Calculated properties

GGA-PBEsol predicts that TaAu4 in I4/mmm (remark: doubtful: it relaxed to a cell whose proportions differ from the given one's by over 8%) has an average volume per atom of 17 Å³/atom. revTPSS gives Mg3Zn2O5 (magnesium zinc oxide) in R-3m, No. 166 (under an applied pressure of 6 GPa) a calculated lowest direct band-gap energy E_dir of 3.130 eV. HSE predicts that Ga3BP4 in R3m, No. 160 has a calculated electronic band gap of 1.6 eV. BLYP gives LiBSe2 in I-42d, No. 122 (remark: without LO-TO splitting) a highest-frequency Γ mode without LO–TO splitting of 550 1/cm.